Simulation summary

[GGA-PBEsol] CoNi₃(100) (space group I4/mmm), 3.5 Å thick layer: surface energy per unit area = 2.65 J/m2
[r²SCAN] HfZrCN(11-20) (space group R3m), 6.5 Å thick layer (remark: doubtful: it includes the strain energy of another functional's geometry): surface energy per unit area = 3.27 J/m2
[GGA-PBEsol] Ni₂In₃(0001) (space group P-3m1), 21.1 Å thick layer: surface energy per unit area = 1.20 J/m2
[PET-OMat-S+D3(BJ) (machine-learned potential)] SiO₂(110) (space group I-4), 6.2 Å thick layer: surface energy per unit area = 1.70 J/m2 [experiment: SiO2 (amorphous): mean surface energy = 0.27 J/m² (surface enthalpy)]
[LDA] RuWN₂(11-20) (space group P3m1), 7.1 Å thick layer: surface energy per unit area = 1.80 J/m2
[rigid-ion Morse (force field)] ZnZrO3 (space group R3c), (11-20) surface, 5.3 Å film: surface energy per unit area = 2.09 J/m2
[GGA-PBE] Pt₂Si(100) (space group I4/mmm), 9.8 Å thick layer (remark: doubtful: it includes the strain energy of another functional's geometry): surface energy per unit area = 1.44 J/m2
[PBEsol+D3] AlGaPAs (space group Pmc21), (010) surface, 6.8 Å film (remark: doubtful: it includes the strain energy of another functional's geometry): surface energy per unit area = 0.77 J/m2
[PET-OMAD-S (machine-learned potential)] HfSnS₄(110) (space group Imma), 10.4 Å thick layer: surface energy per unit area = 0.46 J/m2
[GGA-PBE] ZrWC₂(11-20) (space group P-6m2), 4.6 Å thick layer (remark: doubtful: it includes the strain energy of another functional's geometry): surface energy per unit area = 2.50 J/m2
[vdW-DF-cx] GaN(10-10), 11.0 Å thick layer: surface energy per unit area = 1.93 J/m2
[PBEsol+U] layered perovskite LiLaTiO₄(100), 5.6 Å thick layer (remark: doubtful: it includes the strain energy of another functional's geometry): surface energy per unit area = 1.17 J/m2
[GGA-PBEsol] Mg₂CdZnO₄(11-20) (space group P3m1), 6.6 Å thick layer: surface energy per unit area = 1.06 J/m2
[r²SCAN] ordered Mg₀.₂Zn₀.₈O(100) (space group C2/m), 13.0 Å thick layer: surface energy per unit area = 2.23 J/m2
[r²SCAN] CaO(110), 13.3 Å thick layer (remark: doubtful: it includes the strain energy of another functional's geometry): surface energy per unit area = 1.75 J/m2 [experiment: CaO (Fm-3m): mean surface energy = 1.31 J/m² (heat of solution)]
[PET-OMat-S (machine-learned potential)] ordered In₀.₅Ga₀.₅Bi(001) (space group P-4m2), 9.5 Å thick layer: surface energy per unit area = 0.16 J/m2
[GGA-PBEsol] RuCuAl₄(100) (space group I422), 8.9 Å thick layer: surface energy per unit area = 1.85 J/m2
[GGA-PBEsol] L11 CoPt(11-20) (space group R-3m), 9.3 Å thick layer: surface energy per unit area = 2.37 J/m2
[r²SCAN] TiMo(010) (space group Cmmm), 18.4 Å thick layer (remark: doubtful: it includes the strain energy of another functional's geometry): surface energy per unit area = 2.35 J/m2
[LDA] WMoC2S2 (space group Cm), (010) surface, 5.6 Å film: surface energy per unit area = 0.15 J/m2
[PET-OMat-S (machine-learned potential)] ordered In₀.₅Ga₀.₅As(11-20) (space group P3m1), 6.2 Å thick layer: surface energy per unit area = 0.43 J/m2
[MACE-MPA-0 (machine-learned potential)] rock-salt MgS(110) (space group Fm-3m), 14.6 Å thick layer: surface energy per unit area = 0.81 J/m2
[MACE-MPA-0 (machine-learned potential)] GaInO₃(0001) (space group R-3), 14.1 Å thick layer: surface energy per unit area = 1.20 J/m2
[r²SCAN] Ni₃Sn(100) (space group Pmmn), 6.4 Å thick layer (remark: doubtful: it includes the strain energy of another functional's geometry): surface energy per unit area = 1.63 J/m2
[EAM (force field)] Zr₂Ta₃(0001) (space group R-3m), 4.9 Å thick layer: surface energy per unit area = 1.91 J/m2
[GGA-PBEsol] Fe₃MnPtNi(110) (space group P4mm), 3.6 Å thick layer: surface energy per unit area = 2.66 J/m2
[GGA-PBEsol] MnCu₅(001) (space group P2/m), 6.3 Å thick layer (remark: doubtful: it includes the strain energy of another functional's geometry): surface energy per unit area = 1.91 J/m2
[MACE-MPA-0 (machine-learned potential)] wurtzite MgO(10-10), 14.3 Å thick layer: surface energy per unit area = 1.29 J/m2 [experiment: MgO (Fm-3m): mean surface energy = 1 J/m² (298 K, in vacuum or inert gas)]
[r2SCAN+rVV10] B2 TiRu (space group Pm-3m), (110) surface, 6.5 Å film (remark: doubtful: it includes the strain energy of another functional's geometry): surface energy per unit area = 3.10 J/m2
[PW91] TiSiO₄(100) (space group Cmmm), 15.7 Å thick layer (remark: doubtful: it includes the strain energy of another functional's geometry): surface energy per unit area = 0.65 J/m2
[MACE-MPA-0 (machine-learned potential)] cuprite (Cu₂O), (111) surface, 9.8 Å thick layer: surface energy per unit area = 0.78 J/m2
[SCC-DFTB (tight binding)] Ag(111), 9.6 Å thick layer: surface energy per unit area = 1.05 J/m2 [experiment: Ag (Fm-3m): mean surface energy = 1.12 J/m² (solid at melting point)]